DFT results

Task: estimate the AM05 result for an atomically thin sheet of Se2Zr.
Answer: CBM depth below vacuum 5.14 eV